First-principles data

[r²SCAN+rVV10] Br-covered Ru(0001) (1.0 Br atoms per nm² on the terrace), etch step *Ru + *Br → RuBr(g) (the Ru is an adatom, and takes Br from the terrace), surface area of 1.01 nm² per cell (remark: not checked against measurements): energy of reaction forming the adsorbed product, lowest-energy structure found = 0.25 eV
[LDA + Kubo-Greenwood on PBEsol geometries] cubic HfN (Fm-3m), Ti randomly substituted for Hf, 2.9 defects per 100 lattice sites, i.e. 6% of the Hf sublattice, static lattice, directionally averaged (remark: not checked against measurements; the extrapolation to zero broadening is over 20% unsure): residual resistivity ρ_0 = 2.9 μΩ-cm, residual resistivity per unit defect concentration = 1.0 μΩ cm per % of sites
[HSE06] ferroelectric orthorhombic ZrO2, Ir_Zr: free-to-bound emission linewidth at room temperature (electron capture in charge state 0) = 0.66 eV
[ωB97X-D3(BJ)] gaseous TaO(NH2)⁺, doublet, cation of: amidooxotantalum: zero-point energy = 0.788 eV, minimum harmonic frequency ω_min = 278 cm-1, highest harmonic frequency ω_max = 3616 cm-1
[optB88-vdW//rev-vdW-DF2] CH2C(C)OH(a) → CHC(C)OH(a) + H(a) on the Ir(211) facet (remark: not checked against measurements): energy of reaction with all species adsorbed separately = -0.84 eV
[PBEsol] polar orthorhombic (Pca21) HfO2 with La on 3.12% of the cation sites and F on 1.56% of the anion sites, stress-free, one quasi-random Hf31LaO63F cell (remark: not checked against measurements): unit-cell dimension a = 5.242 Å, unit-cell edge b = 5.042 Å, unit-cell dimension along the c axis = 5.065 Å
[ωB97M-V/C-PCM//B3LYP-D4] In–Sb oxidation by H2O2(aq) in InSb modeled as the In(OH)2(H2O)-SbH2 cluster, 3 more waters included explicitly, 1 mol dm⁻³ etchant, oxidation proceeds stepwise (remark: this method missed its lab check; the change with temperature is unreliable; probably too high, as this functional overestimates saddles with a long O-O bond; the metal has fewer neighbors than in many solids, so may react far more easily than its film; the metal may hold too few waters; ωB97M-V's barriers on metals are below measured ones): log₁₀(k_TST/s⁻¹) per bond (80 °C, [etchant] = 1 M) = -5.2
[B2GP-PLYP-D3(BJ)//ωB97X-D3(BJ)] the gas-phase ion-pair formation e⁻ + YH(OEt)2 → Y(OEt)2⁺ + H⁻ + e⁻ (remark: not checked against measurements): thermochemical threshold at 0 K = 7.68 eV